Crystal & Symmetry & System & Functional & Mean nearest-neighbor separation [angstrom] & Height difference between the highest and lowest nuclei in the film [angstrom] & Shortest interatomic distance d_min [angstrom] \\
\hline
(11-20)-oriented ThAg2 surface & P6/mmm, No. 191 & 7.2 Å thick film & r2SCAN meta-GGA & 2.942 & 4.964 & 2.804 \\
(001)-oriented Fe3Ni2 surface & Immm, No. 71 & 6.6 Å thick film & GGA-PBEsol & 2.399 & 5.156 & 2.378 \\